Computed values

CsBiN in C2/m, no. 12 by r²SCAN => shortest Cs–neighbor distance in the first coordination shell 3.294 angstrom, maximum distance from Cs to its first-shell neighbors 3.294 angstrom
CsRbOsO2F4 in Cm, no. 8, +3% biaxial strain parallel to (001), zero out-of-plane strain by r²SCAN (remark: doubtful: two programs disagree under PBEsol) => shortest Cs–neighbor distance in the first coordination shell 3.122 angstrom
Cs2MoO2S2 in C2/c by r²SCAN => shortest Cs–neighbor distance in the first coordination shell 3.068 angstrom, maximum distance from Cs to its first-shell neighbors 3.128 angstrom
Cs2Al2P2S in C2/m by HSE06 => shortest Cs–neighbor distance in the first coordination shell 3.377 angstrom, maximum distance from Cs to its first-shell neighbors 3.377 angstrom